1. aluminium nitride, H–Li complex (H(i)–Li(Al)), charge +1, spin 1, about Cs symmetry, nucleus: N with 4 Al at 1.88 to 1.90 Å, 2.92 Å from the atom with the most spin, mean of 2 alike: HSE06 (remark: the ground state is unsure) isotropic ¹⁴N hyperfine coupling a 1.13 MHz, axial ¹⁴N hyperfine coupling b (A∥ = a + 2b) 1.11 MHz, quadrupole coupling eQVzz/h of ¹⁴N 0.14 MHz, field-gradient asymmetry η 0.43, net spin on the atom (in its Voronoi cell) 0.037 electrons, net s spin on the atom (in its PAW sphere) 0.001 electrons